We ran r2SCAN+SOC on Nb2Ta (space group C2/m) (+1% uniaxial deformation along [100]) and found that its theoretical bandgap energy is 0.00 eV.

We ran LDA on CaPdRhP2 (space group I-4m2) and found that its average volume per atom is 15.4 Å³ per atom.

We ran PBEsol on HgP2 (space group Pna21) and found that its long-wavelength refractive index n∞ averaged over polarisation directions is 3.635.

We ran rMS-RPBEl on MnRuAl (space group P4/nmm) and found that its average volume per atom is 12.5 Å³ per atom.

When AgCaScF6 (space group P3) is calculated with r2SCAN, the theoretical bandgap energy is 4.16 eV.

We ran BEEF-vdW on MoTiSiGe3 (space group C2) (-2.25% biaxial strain parallel to (010)) and found that its electronic DOS in a window of about ±0.2 eV centered on the Fermi energy is 0.406 states/eV per atom, its total energy per atom referenced to zero strain is 16.64 meV atom⁻¹ and its mean in-plane normal stress in the tension-positive convention is -8.129 GPa.

We ran GFN1-xTB (tight binding) on rock-salt indium(III) phosphide ((110) biaxial strain, ε∥ = +1%, ε⊥ = 0) and found that its total energy per atom referenced to zero strain is 3.072 meV atom⁻¹ and its mean in-plane normal stress in the tension-positive convention is 2.213 GPa.

When Au8Sn (space group I4/mmm) is calculated with PET-OMat-S (machine-learned potential) (remark: without LO-TO splitting), the highest phonon wavenumber at q = 0 (without LO–TO splitting) is 118 cm⁻¹.

We ran PBEsol on Ta6Mn4CoPd (space group I4/mmm) and found that its average volume per atom is 14.3 Å³ per atom.

When CuPF6 (cuprous hexafluorophosphate) (space group Fm-3m) is calculated with r2SCAN (remark: doubtful), the reciprocal of the direction-averaged inverse hole effective mass is 6.623 m_e.

We ran r2SCAN on Rb2Pt (space group Fm-3m) and found that its mass per unit volume is 4.989 g/cc, its average distance from each atom to its closest neighbor is 3.407 angstrom, its lattice parameter a is 7.869 angstrom and its average of the 4 shortest interatomic distances from the Rb site is 3.407 angstrom.

When CdHgZn2Te4 (space group R3m) is calculated with SevenNet-0 (machine-learned potential), the lowest optical-branch frequency at the BZ center (negative for an imaginary mode) is 20.81 cm⁻¹.